Simulation summary

According to PBE, tetragonal AgGa₂S₄ (#139) (remark: doubtful) has a mean distance to the closest neighbouring atom of 2.288 Å, a lattice constant c of 13.22 Å and a mean first-shell distance ⟨R⟩ for the Ga site of 2.173 Å.